formula & system & functional & remark & isotropic ²⁹Si hyperfine parameter A$_{iso}$ [MHz] & ²⁹Si dipolar hyperfine coupling T (A∥ = a$_{iso}$ + 2T) [MHz] \\
\hline
Si-I & point defect Si$_{i}$, charge -1, spin 1/2, about C2v symmetry, nucleus: Si with 4 Si at 2.29 to 2.46 Å, part of the defect and with the most spin, mean of 2 alike & HSE06 & probably depends on the cell's size; sensitive to the k-mesh; the isotropic part lacks core polarization & -13.2 & -16.9 \\
4H-CSi & point defect Fe$_{Si}$, 4H polytype, charge 0, spin 2, on the hexagonal site of Si, about Cs symmetry, nucleus: Si with 4 C at 1.87 to 1.89 Å, 3.1 Å from the atom with the most spin, mean of 4 alike & DD-PBE0 on HSE06 geometries & the isotropic part lacks core polarization & -8.29 & -0.85 \\